First-principles data

In0.625Ga0.375As0.9375P0.0625–InP heterointerface grown on InP(110) by HSE06 + SOC → conduction band offset Ec(InP) − Ec(In0.625Ga0.375As0.9375P0.0625) 0.317 eV, valence band offset Ev(In0.625Ga0.375As0.9375P0.0625) − Ev(InP) 0.460 eV, calculated Eg(In0.625Ga0.375As0.9375P0.0625) 0.606 eV, calculated Eg(InP) 1.38 eV
In0.5Ga0.5P/In0.125Al0.5Ga0.375As0.625P0.375 on GaAs(001) by HSE06 + SOC → conduction band offset Ec(In0.125Al0.5Ga0.375As0.625P0.375) − Ec(In0.5Ga0.5P) 0.0740 eV, valence band offset Ev(In0.5Ga0.5P) − Ev(In0.125Al0.5Ga0.375As0.625P0.375) -0.0578 eV, calculated Eg(In0.5Ga0.5P) 1.94 eV, calculated Eg(In0.125Al0.5Ga0.375As0.625P0.375) 1.96 eV
In0.1875Al0.8125As/AlAs on In0.1875Al0.8125As(001) by HSE06 + SOC → conduction band offset Ec(AlAs) − Ec(In0.1875Al0.8125As) -0.160 eV, valence band offset Ev(In0.1875Al0.8125As) − Ev(AlAs) 0.0646 eV, calculated Eg(In0.1875Al0.8125As) 1.97 eV, calculated Eg(AlAs) 1.87 eV
ZnTe–Zn0.125Mg0.875S0.375Te0.625 heterointerface grown on GaSb(001) by HSE06 + SOC → conduction band offset Ec(Zn0.125Mg0.875S0.375Te0.625) − Ec(ZnTe) -0.180 eV, valence band offset Ev(ZnTe) − Ev(Zn0.125Mg0.875S0.375Te0.625) 0.825 eV, calculated Eg(ZnTe) 1.96 eV, calculated Eg(Zn0.125Mg0.875S0.375Te0.625) 2.60 eV
Al0.625Ga0.375As0.3125P0.6875/GaAs0.5625P0.4375 on GaAs0.9375Sb0.0625(001) by HSE06 + SOC → conduction band offset Ec(GaAs0.5625P0.4375) − Ec(Al0.625Ga0.375As0.3125P0.6875) 0.228 eV, valence band offset Ev(Al0.625Ga0.375As0.3125P0.6875) − Ev(GaAs0.5625P0.4375) -0.430 eV, calculated Eg(Al0.625Ga0.375As0.3125P0.6875) 1.79 eV, calculated Eg(GaAs0.5625P0.4375) 1.59 eV
In0.1875Al0.125Ga0.6875As–Al0.25Ga0.75As0.9375Sb0.0625 heterointerface grown on GaAs(001) by HSE06 + SOC → conduction band offset Ec(Al0.25Ga0.75As0.9375Sb0.0625) − Ec(In0.1875Al0.125Ga0.6875As) 0.224 eV, valence band offset Ev(In0.1875Al0.125Ga0.6875As) − Ev(Al0.25Ga0.75As0.9375Sb0.0625) 0.0356 eV, calculated Eg(In0.1875Al0.125Ga0.6875As) 1.23 eV, calculated Eg(Al0.25Ga0.75As0.9375Sb0.0625) 1.49 eV
Sn0.09375Ge0.90625–Zn0.8125Hg0.1875Se heterointerface grown on GaAs(110) by HSE06 + SOC (remark: this method failed a lab check: barrier for electrons) → conduction band offset Ec(Hg0.1875Zn0.8125Se) − Ec(Ge0.90625Sn0.09375) -0.0449 eV
Ga0.3125In0.6875As–In0.1875Ga0.8125As0.6875Sb0.3125 heterointerface grown on InP(110) by HSE06 + SOC → conduction band offset Ec(In0.1875Ga0.8125As0.6875Sb0.3125) − Ec(In0.6875Ga0.3125As) 0.270 eV, valence band offset Ev(In0.6875Ga0.3125As) − Ev(In0.1875Ga0.8125As0.6875Sb0.3125) -0.249 eV, calculated Eg(In0.6875Ga0.3125As) 0.500 eV, calculated Eg(In0.1875Ga0.8125As0.6875Sb0.3125) 0.521 eV
ZnO–Zn0.75Mg0.25O heterointerface grown on GaN(10−10) by HSE06 + SOC → conduction band offset Ec(Mg0.25Zn0.75O) − Ec(ZnO) 0.321 eV, calculated Eg(ZnO) 2.47 eV, calculated Eg(Mg0.25Zn0.75O) 3.03 eV
In0.125Al0.25Ga0.625N–Al0.75In0.25N heterointerface grown on GaN(10−10) by HSE06 + SOC → conduction band offset Ec(In0.25Al0.75N) − Ec(In0.125Al0.25Ga0.625N) 0.175 eV, calculated Eg(In0.125Al0.25Ga0.625N) 3.23 eV
Ga0.9375In0.0625Sb–AlSb0.75As0.25 heterointerface grown on AlSb0.75As0.25(001) by HSE06 + SOC → conduction band offset Ec(AlAs0.25Sb0.75) − Ec(In0.0625Ga0.9375Sb) 0.266 eV, valence band offset Ev(In0.0625Ga0.9375Sb) − Ev(AlAs0.25Sb0.75) 0.660 eV, calculated Eg(In0.0625Ga0.9375Sb) 0.547 eV, calculated Eg(AlAs0.25Sb0.75) 1.47 eV
GaAs–Al0.25Ga0.75As0.625P0.375 heterointerface grown on GaAs(001) by HSE06 + SOC → conduction band offset Ec(Al0.25Ga0.75As0.625P0.375) − Ec(GaAs) 0.286 eV, valence band offset Ev(GaAs) − Ev(Al0.25Ga0.75As0.625P0.375) 0.257 eV, calculated Eg(GaAs) 1.30 eV, calculated Eg(Al0.25Ga0.75As0.625P0.375) 1.85 eV